Formula  Symmetry  Method  Result
Sr₂CuFe₂O₅  Immm, #71  r²SCAN  maximum spin magnetic moment on a single atom 3.580 μ_B
NbW₄MoC₆  P6̄m2, #187  GGA-PBEsol  volume 10.4 Å3/atom